Compound & Theory & Energy per unit interface area [J m-2] \\
\hline
Zr on a Ga2AsSb (001) substrate & r2SCAN meta-GGA & -1.74 \\
Pd5In3 on a β-Ga2O3 (100) substrate & r2SCAN meta-GGA & 1.54 \\
VPt on an O-terminated diamond (111) substrate & r2SCAN meta-GGA & -4.02 \\
TiNi2Ga on a GaN (000-1) substrate & r2SCAN meta-GGA & 0.84 \\
TaSi2 on an InGaP2 (001) substrate & r2SCAN meta-GGA & 1.36 \\
AuPb2 on a Si (111) substrate & r2SCAN meta-GGA & 0.62 \\
Ba on an AlGaSb2 (001) substrate & r2SCAN meta-GGA & -2.55 \\
ZrOs2 on a Si (111) substrate & r2SCAN meta-GGA & 0.06 \\
LaSi on an InAlP2 (001) substrate & r2SCAN meta-GGA & -0.75 \\
Nb3Rh on a BP (001) substrate & r2SCAN meta-GGA & 1.15 \\
RhPb2 on a SiGe (001) substrate & r2SCAN meta-GGA & 0.25 \\
NiAl on a Ge (110) substrate & r2SCAN meta-GGA & 1.22 \\
NbIr3 on AlGaN2(0001) & r2SCAN meta-GGA & 1.71 \\
VPt2 on a 6H-SiC (000-1) substrate & r2SCAN meta-GGA & 1.10 \\
Y3Ge5 on an AlN (0001) substrate & r2SCAN meta-GGA & 1.48 \\
TaTe2 on a c-BN (110) substrate & r2SCAN meta-GGA & 3.34 \\